r2SCAN+rVV10 gives a 3-atom Al cluster on bare θ-TaN(0001), ending in Ta (lowest form found, unreacted with the surface) (remark: this method missed its lab check; the program warned about an electronic state; the slab's magnetism may be an artefact) an energy gain per atom on clustering of isolated adatoms (positive if clustering is favourable) of 0.31 eV, a detachment energy of one atom to an isolated adatom of 0.80 eV, an excess energy per atom relative to the bulk metal of -0.75 eV and a cluster binding energy per atom with respect to atoms in vacuum (> 0 if bound) of 4.49 eV.

RPBE gives Pt_2 on clean Ti-terminated TiN(111) (lowest-energy structure found, unreacted with the surface) (remark: the same calculation in r2SCAN+rVV10 missed its lab check; the slab's magnetism may be an artefact) an energy gain per atom on clustering of isolated adatoms (positive if clustering is favourable) of 0.02 eV, a detachment energy of one atom to an isolated adatom of 0.03 eV, an excess energy per atom relative to the bulk metal of -1.36 eV and a cluster binding energy per atom with respect to atoms in vacuum (> 0 if bound) of 6.19 eV.

rev-vdW-DF2 gives Au_3 on Si(100)-(2×1) fully terminated by H at one H per dimer atom (best structure found, including reacted configurations) (remark: the same calculation in r2SCAN+rVV10 missed its lab check; it reacts with the surface, and a lower structure may well be missing) an energy gain per atom on clustering of isolated adatoms (positive if clustering is favourable) of 0.41 eV, an excess energy per atom relative to the bulk metal of 0.81 eV and a cluster binding energy per atom with respect to atoms in vacuum (> 0 if bound) of 2.56 eV.

r2SCAN+rVV10 predicts that Au_6 on α-cristobalite SiO2(101) with 4.9 F/nm² (lowest-energy structure found, unreacted with the surface) (remark: this method missed its lab check; the flat form isn't level) has an energy gain per atom on clustering of isolated adatoms (positive if clustering is favourable) of 1.94 eV, a detachment energy of one atom to an isolated adatom of 3.18 eV, an excess energy per atom relative to the bulk metal of 1.53 eV, a cluster binding energy per atom with respect to atoms in vacuum (> 0 if bound) of 2.29 eV, a splitting energy into 4-atom + 2-atom adsorbed clusters of 2.89 eV and a splitting energy into 3-atom + 3-atom adsorbed clusters of 4.13 eV.

GGA-PBEsol predicts that zinc cluster (n = 5) on a bare alpha-phase Al2O3(0001) substrate (lowest-energy structure found, unreacted with the surface) (remark: the same calculation in r2SCAN+rVV10 missed its lab check; the flat form isn't level) has an energy gain per atom on clustering of isolated adatoms (positive if clustering is favourable) of 0.56 eV, a detachment energy of one atom to an isolated adatom of 0.98 eV, an excess energy per atom relative to the bulk metal of 0.73 eV, a cluster binding energy per atom with respect to atoms in vacuum (> 0 if bound) of 0.85 eV and a splitting energy into 3-atom + 2-atom adsorbed clusters of 1.39 eV.

RPBE gives Rh_4 cluster on the clean TaC(100) surface (lowest-energy structure found, unreacted with the surface) (remark: the same calculation in r2SCAN+rVV10 missed its lab check) an energy gain per atom on clustering of isolated adatoms (positive if clustering is favourable) of 0.33 eV, a detachment energy of one atom to an isolated adatom of 0.39 eV, an excess energy per atom relative to the bulk metal of 0.42 eV, a cluster binding energy per atom with respect to atoms in vacuum (> 0 if bound) of 4.57 eV and a splitting energy into 2-atom + 2-atom adsorbed clusters of 0.43 eV.

GGA-PBEsol gives homoepitaxial Ru cluster of 6 atoms on Ru(0001) (lowest-energy structure found, unreacted with the surface) (remark: the same calculation in r2SCAN+rVV10 missed its lab check) an energy gain per atom on clustering of isolated adatoms (positive if clustering is favourable) of 0.65 eV, a detachment energy of one atom to an isolated adatom of 1.04 eV, an excess energy per atom relative to the bulk metal of 0.87 eV, a cluster binding energy per atom with respect to atoms in vacuum (> 0 if bound) of 6.89 eV and a splitting energy into 3-atom + 3-atom adsorbed clusters of 1.44 eV.